Q: What does SevenNet-l3i5+D3(BJ) (machine-learned potential) give for Ga3 S2 Se1 (C2/m, no. 12)?
A: The K0 is 38 GPa.

Q: What does SevenNet-0+D3(BJ) (machine-learned potential) give for Ga1 In3 S2 Se2 (P3m1, no. 156)?
A: The K0 is 34 GPa.

Q: What does PET-OMat-S (machine-learned potential) give for Ni1 Ru3 Si8 (Pm-3m, no. 221)?
A: The K0 is 160 GPa.

Q: What does PBEsol give for C3 Ge1 Sn4 (P-43m, no. 215)?
A: The K0 is 102 GPa.

Q: What does PBEsol give for Co1 Ni1 Ru1 (P3m1, no. 156)?
A: The K0 is 256 GPa.

Q: What does MACE-MPA-0 (machine-learned potential) give for Fe1 Mo1 Si2 (P2_1, no. 4)?
A: The K0 is 172 GPa.

Q: What does PET-OMat-S (machine-learned potential) give for Br6 Cs2 Mg1 Ti1 (P-3m1, no. 164)?
A: The K0 is 12 GPa.

Task: estimate the LDA result for K4 S1 Se1 (P4/mmm, no. 123).
Answer: K0 22 GPa